r2SCAN+rVV10 run on cluster of 2 W atoms on α-cristobalite SiO2(101) terminated by 2.4 OSi(CH3)3 and 2.4 OH groups per square nanometer, lowest heaped or upright form (remark: may include a change of the surface itself; an atom lies within the surface) finished: shortest W-W bond length in the cluster = 2.11 Å, d_min(O_surf) = 2.26 Å, Bader net charge on the supported cluster (positive = electron-deficient) = 0.19 e, m_s of the cluster (Hirshfeld, net) = 0.2 Bohr magnetons, metal–support adhesion energy of the whole cluster, with the free cluster held in its adsorbed shape (positive if bound) = 1.32 eV